{"formula": "GaN capped with Si3N4 on its polar surfaces", "case": "N dangling bond (backed by two Si and one Ga) (charge -1; 1.3 Å into the amorphous Si3N4 from the interface at the Ga face (0001) of GaN; nearest its centre are N at 0.0 Å, Si at 1.7 Å and Si at 1.8 Å) in a stack", "xc": "PBEsol on HSE06 geometries", "remark": "atoms' shifts narrowly missed their lab check; one small model of the interface", "change in initial-state N 1s binding energy caused by the defect at one atom 0.0 Å from its centre [eV]": -1.70, "change in initial-state Si 2p binding energy caused by the defect at one atom 1.7 Å from its centre [eV]": -0.71, "change in initial-state Si 2p binding energy caused by the defect at one atom 1.8 Å from its centre [eV]": -0.84, "change in initial-state Ga 2p binding energy caused by the defect at one atom 2.0 Å from its centre [eV]": -0.73, "change in initial-state N 1s binding energy caused by the defect at one atom 2.6 Å from its centre [eV]": -0.60, "defect-induced N 1s core-level binding energy shift (initial-state approximation, mean of 2 atoms at 2.9 Å from the defect centre) [eV]": -0.51}